{"formula": "CF₃C(O)₂CC(CF₃)O adsorbed on the Rh (100) facet", "xc": "rev-vdW-DF2", "closest O(ads)–Rh(surf) contact [Å]": 2.02, "closest C(ads)–Rh(surf) contact [Å]": 2.02, "longest O–C bond in the adsorbed species [Å]": 1.49, "longest C-C bond length in the adsorbate [Å]": 1.56, "longest C–F bond in the adsorbed species [Å]": 1.36}